Computed values

formula & space group & functional & volume [Å³ per atom] \\
\hline
AlZnLiAs2 & No. 115 & HSEsol & 19 \\